DFT results

Calculations on C on Si's site next to interstitial O in 4H-SiC (space group P63mc) (4H polytype, charge 0, C1 symmetry, local vibrational mode: the 6th highest of 6, in a phonon gap) with DFT (r2SCAN) yield a modal kinetic energy fraction (one C at 1.70 Å from the defect C) of 0.29, a modal kinetic energy fraction (one C at 1.69 Å from the defect C) of 0.19, a KE(defect C)/KE(mode) of 0.09, a modal kinetic energy fraction (one C at 1.64 Å from the defect C) of 0.04, a fractional contribution to the mode kinetic energy from a C neighbour 1.41 Å away from the O of the defect of 0.02 and a fractional contribution to the mode kinetic energy from a Si neighbour 1.61 Å away from the O of the defect of 0.02.
Calculations on the B$_{Si}$–F$_{O}$ complex in alpha-quartz SiO$_2$ (space group P3$_2$21) (charge 0, C1 symmetry, local vibrational mode: the 5th highest of 5, in a phonon gap) with DFT (r2SCAN) (remark: may lie within the host's longitudinal optical band) yield a fractional contribution of a nearby silicon atom to the kinetic energy of the mode (greater of 2 such contributions) of 0.27, a kinetic energy distribution (KED) fraction for the more strongly contributing of 2 O atoms located 1.37 Å from the defect B of 0.21, a KE(defect B)/KE(mode) of 0.17, a fractional contribution of a nearby silicon atom to the kinetic energy of the mode (lesser of 2 such contributions) of 0.15 and a fraction of the mode's kinetic energy on an O atom 1.37 Å from the defect's B (smaller fraction of 2 such atoms) of 0.10.
With DFT (r2SCAN), we obtain for C on Si's site next to interstitial Ni in diamond cubic Si (space group Fd-3m) (charge 0, Cs symmetry, local vibrational mode: the 2nd highest of 3 found about its light atoms) (remark: further local modes may be missing) a KE(defect C)/KE(mode) of 0.81, a squared amplitude of the normalized mass-weighted eigenvector on a Si atom 2.00 Å from the defect C, largest of 3 such values of 0.09, a kinetic energy fraction of the mode localized on the 2nd largest contributor of the 3 Si neighbors at 2.00 Å from the defect C of 0.03, a mode KE fraction on one Si at 2.00 Å from defect C (3rd highest of 3 values) of 0.03 and an angle of the mode eigenvector to a ⟨111⟩ axis at the defect's carbon atom of 18 deg.
Calculations on the Si$_{Hf}$–V$_{O}$ complex in monoclinic HfO$_2$ (charge +2, at a 3-fold site of O and a 4-fold site of O, C1 symmetry, local vibrational mode: the 2nd highest of 2) with DFT (r2SCAN) (remark: may lie within the host's longitudinal optical band) yield a KE(defect Si)/KE(mode) of 0.28, a kinetic energy distribution (KED) fraction for the more strongly contributing of 2 O atoms located 1.67 Å from the defect Si of 0.22, a fraction of the mode's kinetic energy on an O atom 1.67 Å from the defect's Si (smaller fraction of 2 such atoms) of 0.16, a fraction of the mode's kinetic energy on one O atom 1.69 Å from the defect Si atom of 0.10 and a fraction of the mode's kinetic energy on one O atom 1.70 Å from the defect Si atom of 0.02.
Calculations on the V$_{Ga}$–H$_{i}$ complex in ZnGaInO$_4$ (space group P2/m) (Ga and Zn ordered in rows, charge -2, Cs symmetry, local vibrational mode: the highest of 3, mainly a stretch of O-H) with DFT (r2SCAN) yield a KE(defect H)/KE(mode) of 0.94 and a fraction of the mode's kinetic energy on one O atom 0.98 Å from the defect H atom of 0.06.
Calculations on the Cu$_{Zn}$–H$_{i}$ complex in wurtzite ZnO (charge 0, Cs symmetry, local vibrational mode: the 4th highest of 4, mostly of atoms other than the defect's H, in a phonon gap) with DFT (r2SCAN) yield a fraction of the mode's kinetic energy on one O atom 0.99 Å from the defect H atom of 0.66, a fractional contribution to the mode kinetic energy from a Zn atom in the neighbourhood of the defect of 0.11, a KE(defect H)/KE(mode) of 0.06, a fractional contribution to the mode kinetic energy from an O atom in the neighbourhood of the defect of 0.03 and a fractional contribution to the mode kinetic energy from a Cu neighbour 1.94 Å away from the H of the defect of 0.02.
With DFT (r2SCAN), we obtain for the P$_{Si}$–P$_{Si}$ complex in beta-Si$_3$N$_4$ (charge 0, Cs symmetry, local vibrational mode: the 2nd highest of 4, mostly of atoms other than the defect's P, in a phonon gap) a kinetic energy distribution (KED) fraction for the most strongly contributing of 3 N atoms located 1.70 Å from the defect P of 0.27, a fractional contribution to the mode's kinetic energy from the 2nd largest contributor of 3 nitrogen atoms 1.70 Å from the defect's phosphorus of 0.25, a fraction of the mode's kinetic energy on an N atom 1.70 Å from the defect's P (3rd largest fraction among 3 such atoms) of 0.11 and a KE(defect P)/KE(mode) of 0.02.
With DFT (r2SCAN), we obtain for the H$_{i}$–N$_{i}$ complex in alpha-GaN (charge +1, C1 symmetry, local vibrational mode: the highest of 7, mainly a stretch of N-H) a KE(defect H)/KE(mode) of 0.94, a KE(defect N)/KE(mode) of 0.06 and a vibration angle of the defect's H atom with respect to the c-axis of 84 deg.
Calculations on F on O's site next to interstitial H in HfZrO4 (space group Pc) (polar orthorhombic phase, Hf and Zr in alternate (001) planes, charge -2, at a 3-fold site of O, C1 symmetry, local vibrational mode: the highest of 3) with DFT (r2SCAN) yield a KE(defect H)/KE(mode) of 0.99.
Calculations on the N$_{O}$–H$_{i}$ complex in alpha-Al$_2$O$_3$ (charge 0, C1 symmetry, local vibrational mode: the 3rd highest of 3, a bend or wag of H across its bond to N) with DFT (r2SCAN) yield a KE(defect H)/KE(mode) of 0.58, a KE(defect N)/KE(mode) of 0.27 and a vibration angle of the defect's H atom with respect to the c-axis of 76 deg.
Calculations on Be on Ga's site next to Cl on O's site in beta-Ga2O3 (space group C2/m) (charge 0, at a 4-fold site of Ga and a 3-fold site of O, Cs symmetry, local vibrational mode: the highest of 2) with DFT (r2SCAN) yield a KE(defect Be)/KE(mode) of 0.65, a kinetic energy distribution (KED) fraction for the more strongly contributing of 2 O atoms located 1.59 Å from the defect Be of 0.13 and a fraction of the mode's kinetic energy on an O atom 1.59 Å from the defect's Be (smaller fraction of 2 such atoms) of 0.13.